First-principles data

Compound  Symmetry  System  Theory  Substitution energy [eV]
KHgTlTe  F-43m, no. 216  As-on-Te substitution (AsTe), 1 in 8  DFT (PBEsol)  1.89